Calculated properties

crystal  case  functional  remark  result
slab model of the monoclinic ZrO₂ (010) surface (P21/c, free-standing, 3 cation layers)  clean surface  r2SCAN+rVV10  not checked against measurements; it may have no barrier to the lower form; only metastable  avg. bond length of surface O (CN = 2) 1.97 Å; mean net Bader charge of surface O coordinated to 2 metal atoms -1.21 e; avg. bond length of surface O (CN = 3) 2.16 Å; mean net Bader charge of surface O coordinated to 3 metal atoms -1.37 e
unsupported 3-cation-layer Hf₀.₅Zr₀.₅O₂ (211) slab cleaved from the antipolar Pbca phase  pristine surface, alternating planes of hafnium and zirconium, indexed using lattice parameters 10.0, 5.2 and 5.1 Å  r2SCAN+rVV10  not checked against measurements  avg. bond length of surface O (CN = 2) 1.99 Å; mean net Bader charge of surface O coordinated to 2 metal atoms -1.26 e; avg. bond length of surface O (CN = 3) 2.16 Å; mean net Bader charge of surface O coordinated to 3 metal atoms -1.34 e; avg. bond length of surface O (CN = 4) 2.18 Å; mean net Bader charge of surface O coordinated to 4 metal atoms -1.35 e
free-standing (100) slab of polar orthorhombic (Pca21) HfO₂ with 6 cation layers  1 × 2 surface unit cell, both faces bare, polar direction [001]  r2SCAN+rVV10  not checked against measurements  avg. bond length of surface O (CN = 2) 2.01 Å; mean net Bader charge of surface O coordinated to 2 metal atoms -1.27 e; avg. bond length of surface O (CN = 3) 2.07 Å; mean net Bader charge of surface O coordinated to 3 metal atoms -1.30 e; avg. bond length of surface O (CN = 4) 2.22 Å; mean net Bader charge of surface O coordinated to 4 metal atoms -1.34 e